Calculated properties

| Formula | Space group | System | Method | Remark | Result |
|---|---|---|---|---|---|
| an O vacancy in a stack of monoclinic HfO2(010) between Mo(110) electrodes | - | 4.4 Å from the electrode's outer plane at interface 1, in the monoclinic HfO2, at a site bonded to 3 Hf, 9.4×10¹³ per cm² | HSE06 hybrid DFT | one site in one model | defect-to-electrode electron transfer (Bader charge analysis) 0.61; nearest Hf-Hf distance spanning the vacancy 3.60 angstrom |
| gaseous Ta(NtBu)Cl3⁺ | - | doublet, cation of: (tert-butylimido)trichlorotantalum | ωB97X-D3(BJ) | - | Ta–N distance 1.846 angstrom; shortest central atom–ligand distance d(Ta–Cl) 2.226 angstrom; max. central atom-ligand distance d(Ta-Cl) 2.233 angstrom; θ_min(Cl–Ta–Cl) 109 deg; maximum Cl–Ta–Cl valence angle 114 deg; smallest ∠(Cl–Ta–N) 106 deg |
| Hf(OMe)4 adsorbed on bare Cu2O(111) | - | molecularly adsorbed at 0.81 per nm² | HSE06-D3//r²SCAN+rVV10 | not checked against measurements; counts from the monomer, though the vapour can be largely dimers | ΔE_ads (negative means binding) -3.67 eV |
| polar orthorhombic (Pca21) Hf0.5Zr0.5O2 with La on 3.12% of the cation sites, Al on 3.12% of the cation sites and compensating vacancies on 1.56% of the O sites | - | stress-free, one quasi-random Hf15Zr15LaAlO63 cell | r2SCAN meta-GGA | not checked against measurements | cell parameter a 5.265 angstrom; b-axis length 5.041 angstrom; cell parameter c 5.098 angstrom |
| Si (silicon) | P63/mmc, #194 | I3 (T2) fault on the (0001) plane, image separation of 51 Å | HSE06 on r²SCAN geometries | a shift away from the gap comes only from the repetition | calculated decrease in band gap -0.022 eV; VBM shift relative to the perfect crystal -0.021 eV; conduction band offset relative to the perfect crystal (positive upward) 0.001 eV |
| (001)-oriented polar orthorhombic Hf0.5Zr0.5O2 (space group Pca2_1) between short-circuited oxygen-terminated RuO2(100) electrodes | - | 8 cation planes thick, ordered alloy, rutile RuO2 strained to fit the film, abrupt single-domain model, polarization counted from cubic fluorite, at the interface that the polarization points toward | r²SCAN+rVV10 | not checked against measurements; the film became distorted at an interface; the film reconstructed here | number of contacts from film Zr to electrode O, normalized by interface area 6.3 per nm²; d_min(Zr_film–O_electrode) 2.04 angstrom; average Zr–O contact length (Zr in the film, O in the electrode) 2.21 angstrom; number of contacts from film Hf to electrode Ru, normalized by interface area 7.6 per nm²; d_min(Hf_film–Ru_electrode) 2.68 angstrom; average Hf–Ru contact length (Hf in the film, Ru in the electrode) 3.33 angstrom |
| reaction Ru(cyclo[C(CH(CH2)(CH3))CHCHC(CH3)CHCH])* → Ru* + cyclo[C(CH(CH2)(CH3))CHCHC(CH3)CHCH]* on Ru(10-15) | - | - | harmonic transition-state theory on RPBE//rev-vdW-DF2 | the barrier may be far too high, as the path may not begin at the reactant's lowest pose | log10 of the rate constant of the forward reaction in s⁻¹ at 200 °C 2.0; log10 of the rate constant of the forward reaction in s⁻¹ at 300 °C 4.0; log10 of the rate constant of the forward reaction in s⁻¹ at 400 °C 5.4; log10 of the reverse rate coefficient in s⁻¹ per surface site at 300 °C, for unit coverages of the reacting species 4.0 |
| Al (aluminum) | Fm-3m, #225 | Ti solute atom at an Al lattice site, coherent TB on (111),, relative to the bulk site | RPBE on rescaled r²SCAN geometries (VASP) | not checked against measurements; the reference site may not be converged | E_site at d = 0.0 Å from the fault center (hexagonal layer) -0.008 eV; E_site at d = 2.3 Å from the fault center (cubic layer) 0.085 eV |
| gas-phase dissociative electron attachment e⁻ + WPhF5 → WF5⁻ + Ph | - | - | PBE0-D3(BJ)//ωB97X-D3(BJ) | not checked against measurements | minimum energy thermochemically required for the reaction at 0 K 0.22 eV |
| amorphous In-Zn oxide (In:Zn = 1:1) | - | In atom (neighbours O at 2.10, 2.16, 2.17, 2.20, 2.25 and 2.39 Å; nearest metal In at 3.01 Å; 2.65 Å from the defect) at interstitial H (charge 0; as H on metal; nearest metals Zn at 1.7 Å, In at 2.2 Å, Zn at 2.3 Å, In at 2.6 Å and Zn at 2.9 Å) | r2SCAN meta-GGA | a learned potential made the glass; the structure isn't a minimum in HSE06; this form is never the stable one in HSE06 | s contribution to the local spin moment in the PAW sphere -0.003 electrons; p spin population ρ_p inside the atom's PAW sphere -0.003 electrons; n_d↑ − n_d↓ in the atom's PAW sphere 0.000 electrons |
| the reaction Mo(CH3)Cl* → MoCl* + CH3* on Mo(110) | - | - | r²SCAN+rVV10//rev-vdW-DF2 | the same calculation in rev-vdW-DF2 missed its lab check | intrinsic activation energy of the surface step, from the adsorbed reactant 0.77 eV |
| amorphous phase of In-Ga-Zn-O with 2:1:2 cation stoichiometry | - | O atom (bonded to 1 In, 1 Ga and 1 Zn; 2.47 Å from the defect) at an O vacancy (charge 0; the missing O was bonded to 2 In and 2 Zn; nearest metals Zn at 1.8 Å, In at 1.9 Å, Zn at 2.2 Å, In at 2.5 Å and In at 2.9 Å) | r2SCAN meta-GGA | not checked against measurements; a learned potential made the glass; it may ionize in a larger cell; with the core hole its sign may differ | initial-state ΔBE(O 1s) vs. the O mean in the defect-free film -0.13 eV; initial-state O 1s core-level shift (CLS) from the same atom's binding energy in the pristine structure 0.18 eV |
| interstitial molybdenum impurity in amorphous hydrogenated carbon (a-C:H, 36% H) | - | E_F = (E_VBM + E_CBM)/2 | PBEsol on r²SCAN geometries | not checked against measurements; the glass is a bond-switching model; no lower charge was tried; an electronic state is unsure | ground-state charge state 0.00 e |
| SiH3OCH(CH2N(CH3)2)(CH3)* → dmap* + SiH3* on Ni(111) | - | dmap: 1-dimethylamino-2-propoxide | harmonic transition-state theory on r²SCAN+rVV10//rev-vdW-DF2 | the same calculation in rev-vdW-DF2 missed its lab check on barriers; the path may rise further; it probably has a faster way to split; only an estimate, as no saddle converged; further bonds break past the saddle | log10 of the rate constant of the forward reaction in s⁻¹ at 200 °C 10.1; log10 of the rate constant of the forward reaction in s⁻¹ at 300 °C 10.4; log10 of the rate constant of the forward reaction in s⁻¹ at 400 °C 10.7; log10 of the reverse rate coefficient in s⁻¹ per surface site at 300 °C, for unit coverages of the reacting species -6.7; log10 γ at 300 °C, γ = reaction probability per gas-surface collision 0.0 |
| oxygen-deficient Ga-doped rutile TiO2 (4 Ti-site Ga and 2 O vacancies in 8 f.u.) | - | energetically most favorable arrangement found, stress-free (P1), referred to the ideal rutile cell with a ≤ b | DFT-LDA | the same calculation in r2SCAN+rVV10 missed its lab check; the rutile cell is probably only metastable; undoped rutile TiO2 comes out much too soft | frequency of the soft mode polarized along a 111 cm-1; soft-mode frequency (E ∥ b) 99 cm-1; c-axis soft-mode frequency 373 cm-1; relative contribution of the soft mode to the lattice dielectric constant along a 0.12; soft-mode dielectric strength normalised to the sum over all polar phonons (E ∥ b) 0.16; fractional soft-mode contribution to ε_ion along c 0.13 |
| bare amorphous InGaZnO4 | - | intact adsorbed SiMe3(NHSiMe3), coverage 0.86 per nm² | r²SCAN on r²SCAN+rVV10 geometries | one small patch, and a learned potential made the glass; a bond of the surface opens | ΔE_vac (adsorbate-covered minus adsorbate-free surface) -1.09 eV |